Computed values

FeLi6H8 (Fm-3m, #225) was studied in r2SCAN, where its enthalpy of formation equals -0.40 eV per atom.
Mn5Ga (Cmmm) was studied in r2SCAN, where its enthalpy of formation equals -0.10 eV per atom.
Within r²SCAN+rVV10, fluorite-type Sn2Pt is found to have an enthalpy of formation of -0.45 eV per atom.
Pd10FeB3 (Fm-3m, #225) was studied in r2SCAN, where its enthalpy of formation equals -0.16 eV per atom.
MnLi2H4 (Cmmm, #65) was studied in r2SCAN, where its enthalpy of formation equals -0.25 eV per atom.
Within r2SCAN, SnCuHf (P63mc, #186) is found to have an enthalpy of formation of -0.30 eV per atom.
Within HSE06, Bi3SbS6 (P21/m) is found to have an enthalpy of formation of -0.31 eV per atom.
Ca3As2P (P-62m) was studied in r2SCAN, where its enthalpy of formation equals -1.29 eV per atom.
Li2PbSiO4 (I-42m) was studied in r2SCAN, where its enthalpy of formation equals -2.32 eV per atom.
Within r²SCAN+rVV10, Sc2GeN (P63/mmc, #194) is found to have an enthalpy of formation of -1.49 eV per atom.
AlSrIO6 (P-31c, #163) was studied in r2SCAN, where its enthalpy of formation equals -1.96 eV per atom.
Zn4Cu2Ba9O14 (C2/m, #12) was studied in HSE06, where its enthalpy of formation equals -2.12 eV per atom.
MoY3O6 (R-3, #148) was studied in r²SCAN+U, where its enthalpy of formation equals -3.47 eV per atom.
Within r²SCAN+rVV10, AsTeBr (C2/m) is found to have an enthalpy of formation of -0.23 eV per atom.
Within r²SCAN+rVV10, Sn4CaTe5 (R-3m, #166) is found to have an enthalpy of formation of -0.58 eV per atom.
Within r2SCAN, TiAl3-type Ga3Nb (no spin) is found to have an enthalpy of formation of -0.35 eV per atom.